crystal & theory & remark & segregation energy of the defect from the RhAl lattice interior (negative = trapped at the boundary) [eV] \\
\hline
diffusion of the pair of substitutional Si and a vacancy on Rh sites along the Σ5 (310)[001] symmetric tilt grain boundary in CsCl-type RhAl & RPBE & not checked against measurements & -2.33 \\